Relaxed structures from a DFT study of a Ga vacancy near the interface of pseudomorphic Al0.25Ga0.75N on GaN(0001)

They can include metastable forms and reference structures, such as a clean host or a free molecule. Learned potentials proposed many of the starting structures, and made any amorphous part.

A periodic cell (Al20Ga139N160, charge +4, net moment 1 μB), relaxed in r2SCAN:
319
Lattice="12.7344 0 0 0 11.0283 0 0 0 25.7721" pbc="T T T"
N 3.179 1.838 0.676
N 6.361 1.841 0.715
N 9.547 1.838 0.675
N 12.73 1.842 0.724
N 1.585 4.596 0.72
N 4.772 4.596 0.715
N 7.951 4.595 0.715
N 11.141 4.596 0.719
N 3.18 7.355 0.717
N 6.362 7.353 0.673
N 9.547 7.356 0.715
N 12.733 7.353 0.671
N 1.591 10.111 0.72
N 4.77 10.109 0.715
N 7.955 10.109 0.716
N 11.137 10.111 0.719
Ga 1.595 0.923 1.341
Ga 4.77 0.921 1.337
Ga 7.959 0.923 1.335
Ga 11.135 0.923 1.34
Ga 3.183 3.672 1.336
Ga 6.364 3.676 1.35
Ga 9.547 3.673 1.333
Ga 1.587 6.439 1.34
Ga 4.779 6.436 1.34
Ga 7.951 6.437 1.336
Ga 11.147 6.441 1.335
Ga -0.001 9.184 1.335
Ga 3.185 9.19 1.349
Ga 6.364 9.185 1.339
Ga 9.548 9.191 1.347
Ga -0.001 3.679 1.353
N 1.582 0.926 3.311
N 4.764 0.921 3.299
N 7.945 0.925 3.297
N 11.13 0.925 3.311
N 3.175 3.679 3.298
N 6.353 3.679 3.307
N 9.538 3.682 3.295
N 12.726 3.684 3.319
N 1.583 6.443 3.305
N 4.766 6.437 3.302
N 7.946 6.439 3.296
N 11.137 6.445 3.297
N 3.178 9.194 3.306
N 6.355 9.193 3.301
N 9.54 9.196 3.304
N 12.727 9.192 3.297
Ga 3.181 1.846 3.923
Ga 6.35 1.841 3.933
Ga 9.527 1.847 3.919
Ga 12.721 1.844 3.924
Ga 1.592 4.606 3.925
Ga 4.762 4.601 3.936
Ga 7.942 4.602 3.925
Ga 11.122 4.609 3.916
Ga 3.177 7.36 3.936
Ga 6.354 7.356 3.933
Ga 9.536 7.356 3.925
Ga 12.725 7.36 3.936
Ga 1.583 10.106 3.919
Ga 4.765 10.115 3.938
Ga 7.944 10.114 3.927
Ga 11.133 10.105 3.921
N 3.177 1.848 5.889
N 6.34 1.843 5.9
N 9.518 1.851 5.886
N 12.714 1.85 5.93
N 1.594 4.611 5.899
N 4.753 4.598 5.903
N 7.938 4.601 5.887
N 11.117 4.618 5.885
N 3.176 7.368 5.904
N 6.351 7.356 5.893
N 9.534 7.359 5.888
N 12.727 7.37 5.904
N 1.584 10.109 5.888
N 4.759 10.12 5.909
N 7.943 10.117 5.89
N 11.135 10.103 5.894
Ga 1.607 0.91 6.454
Ga 4.757 0.925 6.539
Ga 7.927 0.922 6.516
Ga 11.086 0.908 6.456
Ga 3.175 3.672 6.536
Ga 6.349 3.683 6.522
Ga 9.526 3.692 6.507
Ga 12.718 3.732 6.456
Ga 4.763 6.437 6.527
Ga 7.942 6.438 6.514
Ga 1.587 6.454 6.521
Ga 11.129 6.459 6.515
Ga 0.001 9.204 6.532
Ga 3.173 9.201 6.539
Ga 6.354 9.191 6.519
Ga 9.529 9.192 6.511
N 1.563 0.935 8.46
N 4.721 0.928 8.521
N 7.925 0.926 8.482
N 11.094 0.923 8.475
N 3.154 3.643 8.525
N 6.343 3.681 8.486
N 9.533 3.692 8.474
N 12.712 3.719 8.481
N 1.583 6.448 8.487
N 4.752 6.431 8.492
N 7.947 6.438 8.475
N 11.143 6.463 8.483
N 0.02 9.233 8.522
N 3.151 9.225 8.525
N 6.355 9.189 8.48
N 9.541 9.202 8.479
Ga 12.696 1.861 8.677
Ga 6.33 1.846 9.112
Ga 9.501 1.862 9.085
Ga 1.592 4.619 9.095
Ga 4.752 4.59 9.122
Ga 7.931 4.606 9.108
Ga 11.103 4.63 9.087
Ga 6.353 7.348 9.11
Ga 0.003 7.381 9.114
Ga 3.176 7.371 9.115
Ga 9.531 7.36 9.096
Ga 4.779 10.108 9.123
Ga 7.941 10.113 9.106
Ga 11.129 10.106 9.091
Ga 3.119 1.808 9.163
Ga 1.591 10.18 9.163
N 9.521 1.865 11.046
N 6.301 1.832 11.071
N 4.703 4.537 11.081
N 1.592 4.611 11.056
N 7.938 4.585 11.066
N 11.116 4.629 11.052
N 6.356 7.321 11.064
N 9.54 7.349 11.056
N 0.034 7.444 11.077
N 3.181 7.397 11.073
N 4.823 10.086 11.072
N 7.964 10.112 11.068
N 11.159 10.123 11.053
N 2.964 1.602 11.225
N 1.694 10.417 11.23
Ga 7.882 0.913 11.718
Ga 3.117 3.614 11.75
Ga 6.338 3.671 11.711
Ga 9.52 3.699 11.729
Ga 4.761 6.412 11.718
Ga 7.945 6.417 11.716
Ga 1.617 6.504 11.727
Ga 11.143 6.522 11.717
Ga 3.25 9.228 11.743
Ga 6.388 9.152 11.721
Ga 9.522 9.159 11.706
Ga 10.83 0.766 11.807
N 1.718 0.852 11.761
Ga 4.762 0.85 11.752
Ga 12.72 4.024 11.794
Ga 0.037 9.295 11.752
N 1.722 0.875 13.353
N 11.125 0.928 13.649
N 0.014 3.665 13.621
N 6.377 3.663 13.646
N 9.575 9.184 13.638
N 4.792 0.906 13.679
N 8.014 0.929 13.659
N 3.189 3.621 13.67
N 9.56 3.638 13.665
N 1.575 6.438 13.666
N 4.819 6.429 13.665
N 7.944 6.44 13.665
N 11.193 6.445 13.659
N 6.397 9.135 13.67
N 0.024 9.156 13.671
N 3.231 9.161 13.659
Ga 0.055 1.804 14.177
Al 3.243 1.816 14.222
Ga 1.642 10.071 14.249
Ga 6.394 1.833 14.309
Al 9.546 1.852 14.301
Ga 1.629 4.594 14.318
Ga 4.795 4.582 14.3
Ga 7.957 4.593 14.304
Ga 11.125 4.597 14.314
Al 0.018 7.342 14.287
Ga 3.212 7.328 14.311
Al 6.383 7.335 14.286
Ga 9.557 7.342 14.304
Ga 4.819 10.083 14.32
Ga 7.976 10.098 14.303
Ga 11.16 10.072 14.322
N 0.039 1.849 16.135
N 3.183 1.811 16.107
N 9.569 1.829 16.168
N 6.383 1.862 16.246
N 1.573 4.566 16.237
N 4.815 4.56 16.24
N 7.941 4.566 16.244
N 11.189 4.565 16.237
N 0.015 7.345 16.163
N 6.379 7.337 16.169
N 3.195 7.373 16.246
N 9.566 7.378 16.242
N 1.643 10.095 16.191
N 8.007 10.081 16.242
N 11.127 10.082 16.242
N 4.766 10.075 16.251
Ga 1.616 0.91 16.84
Ga 4.779 0.909 16.846
Ga 11.163 0.918 16.835
Ga 3.196 3.644 16.843
Al 0.017 3.653 16.825
Ga 0.024 9.176 16.848
Al 3.201 9.18 16.843
Ga 7.979 0.909 16.866
Al 6.379 3.665 16.857
Ga 9.559 3.661 16.865
Ga 1.597 6.428 16.864
Ga 4.795 6.422 16.864
Ga 7.964 6.426 16.863
Ga 11.165 6.431 16.862
Ga 6.386 9.165 16.866
Al 9.562 9.179 16.859
N 0.009 3.655 18.71
N 6.376 3.668 18.739
N 3.188 9.182 18.727
N 9.563 9.182 18.739
N 1.633 0.929 18.783
N 4.748 0.931 18.794
N 8.003 0.929 18.808
N 11.128 0.934 18.782
N 3.191 3.622 18.79
N 9.561 3.63 18.806
N 1.567 6.439 18.805
N 4.816 6.442 18.808
N 7.937 6.444 18.808
N 11.187 6.442 18.805
N 0.015 9.146 18.793
N 6.378 9.143 18.81
Ga 0.012 1.835 19.413
Al 3.191 1.827 19.409
Ga 6.374 1.836 19.414
Al 9.564 1.829 19.409
Ga 1.593 4.576 19.405
Ga 4.787 4.58 19.414
Ga 7.961 4.584 19.419
Ga 11.162 4.579 19.41
Al 0.01 7.345 19.412
Al 6.376 7.342 19.418
Ga 9.561 7.349 19.419
Ga 3.191 7.351 19.414
Ga 1.608 10.099 19.413
Ga 4.777 10.098 19.41
Ga 7.975 10.096 19.42
Ga 11.15 10.1 19.408
N 3.187 1.83 21.296
N 9.56 1.831 21.297
N 0.006 7.348 21.299
N 6.373 7.345 21.304
N 0.007 1.869 21.366
N 6.372 1.868 21.368
N 1.564 4.567 21.362
N 4.81 4.568 21.368
N 7.933 4.569 21.372
N 11.184 4.569 21.366
N 3.188 7.384 21.368
N 9.558 7.383 21.372
N 1.63 10.087 21.366
N 4.747 10.085 21.366
N 7.998 10.084 21.373
N 11.118 10.087 21.364
Ga 1.604 0.917 21.975
Ga 4.774 0.916 21.972
Ga 7.972 0.917 21.972
Ga 11.144 0.917 21.974
Al 0.007 3.669 21.974
Ga 3.188 3.661 21.972
Al 6.372 3.669 21.973
Ga 9.559 3.662 21.972
Ga 1.591 6.429 21.97
Ga 4.786 6.43 21.972
Ga 7.959 6.431 21.976
Ga 11.156 6.43 21.972
Ga 0.007 9.178 21.973
Al 3.189 9.185 21.973
Ga 6.372 9.177 21.973
Al 9.559 9.185 21.973
N 1.624 0.937 23.934
N 4.739 0.937 23.931
N 7.993 0.938 23.932
N 11.108 0.937 23.933
N 3.181 3.634 23.932
N 9.551 3.634 23.933
N 0 3.673 23.871
N 6.365 3.674 23.869
N 1.557 6.449 23.93
N 11.177 6.45 23.932
N 4.808 6.45 23.931
N 7.923 6.451 23.934
N 0 9.149 23.933
N 6.365 9.149 23.932
N 3.182 9.188 23.869
N 9.552 9.189 23.87
Al 3.18 1.836 24.542
Ga 6.363 1.84 24.529
Al 9.548 1.836 24.541
Ga 12.731 1.84 24.534
Ga 1.586 4.592 24.532
Ga 4.776 4.591 24.529
Ga 7.952 4.591 24.529
Ga 11.144 4.591 24.531
Al 12.733 7.35 24.538
Ga 3.18 7.353 24.53
Al 6.363 7.351 24.54
Ga 9.548 7.354 24.529
Ga 1.593 10.105 24.532
Ga 4.769 10.105 24.529
Ga 7.959 10.105 24.529
Ga 11.137 10.107 24.532

A periodic cell (Al20Ga139N160, charge +2, net moment 1 μB), relaxed in r2SCAN:
319
Lattice="12.7344 0 0 0 11.0283 0 0 0 25.7721" pbc="T T T"
N 3.176 1.84 0.675
N 6.357 1.842 0.718
N 9.543 1.839 0.673
N 12.727 1.843 0.722
N 1.583 4.597 0.721
N 4.768 4.596 0.719
N 7.948 4.595 0.718
N 11.137 4.597 0.719
N 3.176 7.356 0.72
N 6.358 7.354 0.674
N 9.544 7.356 0.717
N 12.729 7.355 0.673
N 1.587 10.111 0.721
N 4.766 10.11 0.719
N 7.952 10.11 0.719
N 11.135 10.11 0.719
Ga 1.589 0.924 1.339
Ga 4.761 0.923 1.339
Ga 7.953 0.924 1.336
Ga 11.128 0.924 1.337
Ga 3.176 3.672 1.339
Ga 9.542 3.673 1.334
Ga 12.727 3.68 1.35
Ga 1.58 6.439 1.341
Ga 4.771 6.438 1.341
Ga 7.945 6.439 1.335
Ga 11.141 6.441 1.336
Ga 6.358 9.187 1.339
Ga 9.543 9.193 1.348
Ga 12.728 9.187 1.337
Ga 6.357 3.678 1.35
Ga 3.177 9.192 1.352
N 1.578 0.927 3.307
N 4.756 0.924 3.306
N 7.941 0.927 3.301
N 11.125 0.926 3.305
N 3.169 3.678 3.305
N 6.348 3.681 3.312
N 9.536 3.682 3.299
N 12.722 3.686 3.314
N 1.579 6.442 3.309
N 4.761 6.438 3.307
N 7.943 6.441 3.298
N 11.134 6.445 3.301
N 3.171 9.197 3.315
N 6.35 9.194 3.305
N 9.538 9.198 3.308
N 12.724 9.196 3.304
Ga 3.17 1.844 3.934
Ga 6.347 1.842 3.933
Ga 9.53 1.846 3.924
Ga 12.717 1.846 3.921
Ga 1.583 4.604 3.931
Ga 4.757 4.601 3.936
Ga 7.941 4.603 3.924
Ga 11.124 4.608 3.921
Ga 3.172 7.361 3.938
Ga 6.352 7.357 3.933
Ga 9.536 7.358 3.925
Ga 12.723 7.363 3.937
Ga 1.579 10.116 3.93
Ga 4.761 10.116 3.94
Ga 7.943 10.116 3.926
Ga 11.132 10.113 3.927
N 3.158 1.843 5.907
N 6.333 1.843 5.903
N 9.521 1.85 5.892
N 12.707 1.853 5.9
N 1.58 4.605 5.907
N 4.745 4.599 5.907
N 7.933 4.604 5.889
N 11.119 4.615 5.891
N 3.167 7.371 5.91
N 6.346 7.357 5.896
N 9.533 7.363 5.89
N 12.723 7.374 5.907
N 1.577 10.126 5.905
N 4.754 10.12 5.913
N 7.94 10.117 5.892
N 11.133 10.116 5.903
Ga 1.565 0.933 6.5
Ga 4.745 0.927 6.542
Ga 7.927 0.925 6.515
Ga 11.107 0.928 6.488
Ga 3.164 3.672 6.54
Ga 6.344 3.684 6.522
Ga 9.524 3.693 6.508
Ga 12.709 3.703 6.489
Ga 1.578 6.448 6.525
Ga 4.756 6.439 6.528
Ga 7.941 6.442 6.515
Ga 11.126 6.456 6.516
Ga 3.163 9.206 6.543
Ga 6.351 9.194 6.52
Ga 9.531 9.199 6.514
Ga 12.73 9.21 6.537
N 4.713 0.928 8.527
N 7.917 0.927 8.48
N 11.093 0.935 8.481
N 1.52 0.957 8.503
N 3.148 3.642 8.53
N 6.337 3.682 8.488
N 9.523 3.697 8.471
N 12.699 3.713 8.485
N 1.577 6.445 8.491
N 4.747 6.432 8.495
N 7.945 6.444 8.478
N 11.137 6.469 8.482
N 0.017 9.235 8.526
N 3.145 9.225 8.532
N 6.353 9.191 8.482
N 9.541 9.208 8.481
Ga 12.663 1.881 8.983
Ga 6.326 1.846 9.116
Ga 9.495 1.865 9.089
Ga 1.576 4.612 9.104
Ga 4.743 4.589 9.122
Ga 7.928 4.609 9.107
Ga 11.097 4.636 9.093
Ga 6.35 7.349 9.111
Ga 3.166 7.367 9.12
Ga 9.532 7.368 9.105
Ga 12.731 7.383 9.116
Ga 4.775 10.107 9.126
Ga 7.941 10.116 9.108
Ga 11.128 10.12 9.1
Ga 3.107 1.805 9.166
Ga 1.585 10.189 9.167
N 9.51 1.869 11.045
N 6.312 1.827 11.075
N 4.698 4.531 11.083
N 1.557 4.574 11.062
N 7.928 4.597 11.065
N 11.106 4.641 11.052
N 6.353 7.321 11.066
N 0.033 7.442 11.076
N 3.166 7.373 11.079
N 9.551 7.369 11.065
N 4.824 10.076 11.076
N 7.967 10.112 11.067
N 11.175 10.165 11.059
N 2.98 1.587 11.235
N 1.71 10.405 11.24
Ga 7.923 0.914 11.713
Ga 11.048 0.934 11.698
Ga 3.102 3.611 11.743
Ga 6.338 3.668 11.707
Ga 9.517 3.703 11.707
Ga 12.678 3.756 11.685
Ga 4.757 6.406 11.714
Ga 7.955 6.431 11.711
Ga 1.587 6.454 11.72
Ga 11.153 6.496 11.712
Ga 3.251 9.206 11.742
Ga 6.399 9.152 11.719
Ga 9.556 9.202 11.701
Ga 0.031 9.294 11.744
N 1.755 0.827 11.777
Ga 4.778 0.844 11.752
N 1.74 0.862 13.357
N 11.142 0.934 13.62
N 0.016 3.651 13.593
N 6.38 3.661 13.644
N 9.58 9.186 13.636
N 4.801 0.901 13.681
N 8.018 0.927 13.659
N 3.19 3.616 13.667
N 9.561 3.637 13.653
N 1.575 6.433 13.664
N 4.822 6.425 13.664
N 7.948 6.441 13.663
N 11.195 6.445 13.658
N 6.402 9.132 13.67
N 0.027 9.155 13.668
N 3.237 9.152 13.661
Ga 0.052 1.807 14.178
Al 3.249 1.812 14.218
Ga 1.645 10.064 14.244
Ga 6.405 1.83 14.302
Al 9.566 1.843 14.269
Ga 1.608 4.581 14.287
Ga 4.794 4.577 14.293
Ga 7.967 4.59 14.293
Ga 11.144 4.587 14.281
Al 0.018 7.34 14.277
Ga 3.21 7.317 14.303
Al 6.386 7.331 14.281
Ga 9.565 7.344 14.291
Ga 4.823 10.078 14.316
Ga 7.984 10.097 14.295
Ga 11.162 10.096 14.29
N 0.047 1.846 16.141
N 3.188 1.807 16.105
N 9.576 1.826 16.149
N 6.388 1.861 16.243
N 1.573 4.561 16.221
N 4.817 4.557 16.236
N 7.944 4.564 16.237
N 11.194 4.561 16.219
N 0.018 7.343 16.157
N 6.381 7.334 16.166
N 3.198 7.369 16.242
N 9.569 7.377 16.235
N 1.648 10.091 16.189
N 4.77 10.072 16.249
N 8.01 10.079 16.238
N 11.131 10.084 16.226
Ga 1.62 0.907 16.837
Ga 4.785 0.907 16.842
Ga 11.167 0.916 16.826
Ga 3.195 3.643 16.833
Al 0.019 3.651 16.816
Ga 9.566 3.658 16.848
Ga 11.167 6.425 16.849
Ga 0.022 9.176 16.837
Al 3.203 9.176 16.839
Al 9.569 9.179 16.848
Ga 7.988 0.909 16.855
Al 6.383 3.664 16.851
Ga 1.598 6.422 16.853
Ga 4.797 6.419 16.859
Ga 7.969 6.424 16.856
Ga 6.391 9.164 16.862
N 0.011 3.654 18.704
N 6.378 3.667 18.733
N 3.19 9.18 18.723
N 9.566 9.181 18.73
N 1.636 0.927 18.781
N 4.75 0.93 18.791
N 8.007 0.928 18.8
N 11.13 0.933 18.777
N 3.192 3.621 18.783
N 9.563 3.628 18.794
N 1.568 6.437 18.797
N 4.819 6.44 18.804
N 7.939 6.443 18.803
N 11.189 6.439 18.795
N 0.016 9.144 18.785
N 6.381 9.141 18.807
Ga 0.013 1.834 19.41
Al 3.194 1.827 19.407
Ga 6.378 1.835 19.412
Al 9.567 1.829 19.405
Ga 1.594 4.574 19.403
Ga 4.789 4.578 19.412
Ga 7.965 4.582 19.415
Ga 11.164 4.578 19.406
Al 0.011 7.343 19.406
Ga 3.193 7.348 19.413
Al 6.378 7.341 19.416
Ga 9.564 7.349 19.415
Ga 1.609 10.096 19.412
Ga 4.779 10.096 19.41
Ga 7.979 10.096 19.417
Ga 11.152 10.099 19.405
N 3.188 1.831 21.292
N 9.56 1.831 21.291
N 0.006 7.348 21.292
N 6.373 7.345 21.3
N 0.007 1.869 21.361
N 6.372 1.868 21.364
N 1.563 4.567 21.358
N 4.811 4.568 21.365
N 7.933 4.569 21.367
N 11.184 4.569 21.36
N 3.188 7.384 21.365
N 9.558 7.384 21.366
N 1.63 10.086 21.363
N 4.747 10.084 21.363
N 7.998 10.084 21.368
N 11.117 10.086 21.359
Ga 1.604 0.917 21.976
Ga 4.773 0.916 21.975
Ga 7.972 0.918 21.974
Ga 11.142 0.917 21.975
Al 0.005 3.67 21.974
Ga 3.186 3.661 21.974
Al 6.371 3.669 21.974
Ga 9.558 3.662 21.973
Ga 1.589 6.43 21.972
Ga 4.785 6.43 21.976
Ga 7.958 6.431 21.977
Ga 11.156 6.43 21.973
Ga 0.005 9.177 21.974
Al 3.188 9.184 21.975
Ga 6.372 9.177 21.975
Al 9.557 9.185 21.974
N 1.625 0.937 23.932
N 4.738 0.937 23.931
N 7.993 0.938 23.931
N 11.108 0.937 23.931
N 3.181 3.633 23.931
N 9.551 3.634 23.93
N 0 3.673 23.867
N 6.365 3.674 23.867
N 1.556 6.45 23.929
N 4.808 6.45 23.932
N 7.923 6.451 23.933
N 11.178 6.45 23.93
N 0 9.148 23.93
N 6.365 9.148 23.932
N 3.182 9.188 23.868
N 9.551 9.189 23.867
Al 3.182 1.836 24.544
Ga 6.365 1.84 24.533
Al 9.549 1.836 24.542
Ga 12.733 1.841 24.535
Ga 1.587 4.591 24.535
Ga 4.777 4.591 24.534
Ga 7.953 4.59 24.532
Ga 11.145 4.591 24.533
Al -0.001 7.35 24.542
Ga 3.182 7.354 24.534
Al 6.364 7.351 24.543
Ga 9.55 7.355 24.532
Ga 1.595 10.105 24.535
Ga 4.77 10.105 24.534
Ga 7.961 10.105 24.533
Ga 11.138 10.105 24.534

A periodic cell (Al20Ga139N160, charge +1, net moment 2 μB), relaxed in r2SCAN:
319
Lattice="12.7344 0 0 0 11.0283 0 0 0 25.7721" pbc="T T T"
N 3.182 1.839 0.67
N 6.366 1.841 0.714
N 9.549 1.839 0.669
N 12.733 1.84 0.715
N 1.589 4.595 0.715
N 4.776 4.595 0.714
N 7.956 4.595 0.714
N 11.142 4.595 0.715
N 3.182 7.355 0.714
N 6.366 7.353 0.669
N 9.549 7.354 0.714
N 12.732 7.353 0.669
N 1.592 10.109 0.715
N 4.772 10.109 0.715
N 7.959 10.109 0.714
N 11.139 10.109 0.715
Ga 1.595 0.923 1.336
Ga 4.769 0.923 1.335
Ga 7.962 0.922 1.335
Ga 11.135 0.923 1.335
Ga 3.182 3.671 1.335
Ga 6.366 3.677 1.347
Ga 9.549 3.671 1.336
Ga 12.732 3.677 1.347
Ga 1.585 6.437 1.334
Ga 4.779 6.437 1.335
Ga 7.952 6.436 1.336
Ga 11.145 6.437 1.335
Ga 3.182 9.191 1.347
Ga 6.366 9.184 1.335
Ga 9.548 9.19 1.347
Ga 12.732 9.185 1.335
N 1.592 0.921 3.295
N 4.772 0.921 3.294
N 7.959 0.92 3.293
N 11.139 0.921 3.294
N 3.183 3.675 3.294
N 6.366 3.677 3.3
N 9.548 3.675 3.293
N 12.732 3.677 3.302
N 1.588 6.435 3.292
N 4.776 6.435 3.293
N 7.955 6.434 3.294
N 11.142 6.435 3.293
N 3.182 9.19 3.301
N 6.367 9.188 3.293
N 9.548 9.19 3.3
N 12.732 9.188 3.294
Ga 3.183 1.839 3.926
Ga 6.367 1.838 3.924
Ga 9.548 1.839 3.927
Ga 12.732 1.838 3.923
Ga 1.591 4.598 3.921
Ga 4.775 4.597 3.924
Ga 7.958 4.596 3.926
Ga 11.138 4.597 3.924
Ga 3.183 7.35 3.923
Ga 6.366 7.352 3.929
Ga 9.549 7.351 3.926
Ga 12.732 7.351 3.926
Ga 1.589 10.109 3.922
Ga 4.777 10.109 3.921
Ga 7.957 10.11 3.925
Ga 11.14 10.109 3.921
N 3.183 1.839 5.888
N 6.368 1.839 5.883
N 9.548 1.839 5.885
N 12.732 1.839 5.887
N 1.591 4.599 5.88
N 4.776 4.597 5.883
N 7.958 4.595 5.886
N 11.139 4.596 5.883
N 3.183 7.35 5.883
N 6.367 7.352 5.887
N 9.549 7.352 5.885
N 12.732 7.35 5.884
N 1.59 10.109 5.886
N 4.777 10.108 5.88
N 7.957 10.11 5.885
N 11.138 10.108 5.88
Ga 1.591 0.919 6.498
Ga 4.78 0.917 6.505
Ga 7.957 0.918 6.515
Ga 11.136 0.916 6.505
Ga 3.183 3.684 6.505
Ga 6.366 3.677 6.516
Ga 9.549 3.677 6.516
Ga 12.733 3.683 6.505
Ga 1.59 6.436 6.514
Ga 4.775 6.434 6.515
Ga 7.958 6.432 6.517
Ga 11.139 6.433 6.515
Ga 3.188 9.188 6.505
Ga 6.367 9.19 6.515
Ga 9.547 9.189 6.515
Ga 12.727 9.188 6.505
N 1.59 0.919 8.482
N 4.778 0.915 8.465
N 7.957 0.918 8.476
N 11.137 0.914 8.465
N 0.001 3.683 8.468
N 3.18 3.685 8.464
N 6.364 3.675 8.479
N 9.55 3.675 8.477
N 1.59 6.438 8.476
N 4.774 6.435 8.475
N 7.957 6.431 8.476
N 11.14 6.433 8.475
N 3.188 9.19 8.466
N 6.366 9.19 8.476
N 9.548 9.189 8.478
N 12.725 9.19 8.463
Ga 3.184 1.841 9.063
Ga 6.366 1.837 9.105
Ga 9.549 1.837 9.102
Ga 12.731 1.839 9.066
Ga 1.592 4.601 9.103
Ga 4.773 4.598 9.105
Ga 7.959 4.595 9.109
Ga 11.14 4.597 9.105
Ga 9.547 7.349 9.108
Ga 3.184 7.353 9.105
Ga 6.367 7.351 9.105
Ga 12.73 7.353 9.102
Ga 1.588 10.107 9.064
Ga 4.778 10.109 9.103
Ga 7.956 10.109 9.107
Ga 11.138 10.108 9.103
N 12.541 1.947 10.995
N 3.381 1.957 10.988
N 1.585 9.88 10.99
N 6.372 1.836 11.068
N 9.544 1.838 11.062
N 1.594 4.61 11.068
N 4.778 4.606 11.068
N 7.961 4.594 11.069
N 11.135 4.6 11.068
N 3.187 7.348 11.068
N 9.546 7.347 11.068
N 12.726 7.346 11.063
N 6.37 7.352 11.062
N 4.786 10.107 11.068
N 7.955 10.11 11.068
N 11.134 10.105 11.068
Ga 4.805 0.889 11.734
Ga 7.96 0.912 11.714
Ga 11.107 0.888 11.733
Ga 0.009 3.722 11.722
Ga 3.176 3.723 11.732
Ga 6.369 3.677 11.7
Ga 9.547 3.674 11.711
Ga 1.589 6.449 11.713
Ga 4.787 6.44 11.713
Ga 7.956 6.43 11.711
Ga 11.132 6.436 11.714
Ga 3.226 9.182 11.722
Ga 6.377 9.182 11.713
Ga 9.538 9.182 11.701
Ga 12.688 9.175 11.731
N 6.367 3.677 13.645
N 9.548 9.191 13.647
N 4.752 0.934 13.675
N 7.99 0.935 13.669
N 11.102 0.933 13.676
N 9.55 3.639 13.67
N -0.001 3.686 13.653
N 3.184 3.653 13.674
N 1.559 6.454 13.671
N 4.808 6.455 13.67
N 7.926 6.452 13.669
N 11.169 6.452 13.67
N 3.189 9.189 13.653
N 6.366 9.156 13.671
N 12.723 9.151 13.675
N 1.619 0.94 13.915
Ga 6.378 1.843 14.297
Al 9.541 1.841 14.284
Al 3.232 1.869 14.292
Ga 12.691 1.862 14.301
Ga 1.591 4.602 14.306
Ga 4.786 4.605 14.297
Ga 7.958 4.598 14.293
Ga 11.132 4.602 14.297
Ga 3.186 7.346 14.298
Al 12.729 7.345 14.284
Al 6.369 7.354 14.281
Ga 9.546 7.353 14.295
Ga 1.588 10.065 14.298
Ga 4.78 10.107 14.306
Ga 7.958 10.108 14.296
Ga 11.133 10.106 14.307
N 3.19 1.844 16.179
N 9.548 1.839 16.172
N 6.367 1.875 16.246
N 4.806 4.58 16.246
N 7.926 4.578 16.244
N 11.17 4.58 16.246
N 3.183 7.388 16.247
N 6.366 7.353 16.171
N 9.549 7.389 16.246
N 12.732 7.352 16.172
N 7.988 10.093 16.247
N 12.725 1.879 16.255
N 1.559 4.58 16.251
N 1.62 10.085 16.253
N 4.744 10.092 16.251
N 11.108 10.092 16.252
Ga 1.595 0.924 16.855
Ga 4.775 0.92 16.864
Ga 7.964 0.923 16.86
Ga 11.127 0.922 16.864
Ga 3.183 3.679 16.864
Al 6.367 3.678 16.853
Ga 9.547 3.67 16.858
Al 12.73 3.684 16.858
Ga 1.583 6.441 16.861
Ga 4.783 6.439 16.859
Ga 7.951 6.437 16.857
Ga 11.144 6.439 16.859
Al 3.186 9.187 16.857
Ga 6.369 9.182 16.86
Al 9.546 9.189 16.855
Ga 12.727 9.18 16.863
N 6.365 3.677 18.739
N 12.732 3.678 18.742
N 3.182 9.191 18.742
N 9.548 9.191 18.741
N 1.623 0.939 18.805
N 4.741 0.939 18.811
N 7.99 0.939 18.81
N 11.107 0.939 18.812
N 3.182 3.64 18.811
N 9.549 3.639 18.809
N 1.557 6.454 18.81
N 4.807 6.454 18.809
N 7.924 6.453 18.808
N 11.174 6.453 18.809
N 6.366 9.153 18.81
N 12.732 9.153 18.811
Al 3.182 1.839 19.417
Ga 6.367 1.847 19.42
Al 9.548 1.84 19.418
Ga 12.733 1.846 19.42
Ga 1.584 4.594 19.421
Ga 4.781 4.593 19.42
Ga 7.951 4.593 19.419
Ga 11.145 4.593 19.42
Ga 3.182 7.359 19.421
Al 6.366 7.353 19.417
Ga 9.548 7.36 19.419
Al 12.732 7.352 19.419
Ga 1.596 10.107 19.419
Ga 4.769 10.106 19.421
Ga 7.963 10.107 19.42
Ga 11.133 10.106 19.421
N 3.182 1.839 21.302
N 9.549 1.839 21.303
N 6.365 7.353 21.302
N 12.733 7.353 21.303
N 6.365 1.877 21.372
N 12.733 1.877 21.372
N 1.557 4.577 21.373
N 4.806 4.577 21.372
N 7.924 4.577 21.372
N 11.173 4.577 21.372
N 3.182 7.391 21.373
N 9.549 7.391 21.372
N 1.623 10.092 21.372
N 4.741 10.091 21.373
N 7.99 10.091 21.373
N 11.108 10.091 21.373
Ga 1.597 0.924 21.979
Ga 4.767 0.924 21.979
Ga 7.964 0.924 21.979
Ga 11.134 0.924 21.979
Ga 3.182 3.669 21.979
Al 6.365 3.677 21.979
Ga 9.549 3.669 21.979
Al 12.732 3.677 21.979
Ga 1.583 6.438 21.979
Ga 4.78 6.438 21.979
Ga 7.95 6.438 21.979
Ga 11.147 6.438 21.979
Al 3.182 9.191 21.979
Ga 6.365 9.183 21.979
Al 9.549 9.191 21.979
Ga 12.732 9.184 21.979
N 1.625 0.94 23.933
N 4.739 0.94 23.932
N 7.992 0.94 23.933
N 11.106 0.94 23.933
N 3.182 3.636 23.932
N 9.549 3.637 23.933
N 6.365 3.677 23.869
N 12.732 3.677 23.869
N 1.555 6.454 23.933
N 4.808 6.454 23.932
N 7.922 6.454 23.932
N 11.175 6.454 23.933
N 3.181 9.191 23.869
N 6.365 9.151 23.932
N 9.549 9.191 23.869
N 12.732 9.151 23.933
Al 3.182 1.839 24.544
Ga 6.365 1.843 24.534
Al 9.549 1.839 24.543
Ga 12.733 1.843 24.535
Ga 1.586 4.593 24.534
Ga 4.778 4.594 24.534
Ga 7.953 4.594 24.534
Ga 11.144 4.594 24.535
Ga 3.182 7.357 24.534
Al 6.366 7.353 24.543
Ga 9.549 7.357 24.534
Al 12.732 7.353 24.543
Ga 1.594 10.108 24.535
Ga 4.77 10.108 24.534
Ga 7.961 10.108 24.534
Ga 11.137 10.108 24.535
